Computed values

Formula, Space group, Theory, Remark, Static dielectric constant κ
MgS₃Te₃Zn₅, P31m, DFT-r2SCAN, doubtful, 9.9
Na2SeO4, Fddd, DFT-PBEsol, -, 6.3
Sr2ZrTiO6, P4mm, DFT-PBEsol, -, 60.3
AlInSe₃, Cc, DFT-PBEsol, doubtful, 11.3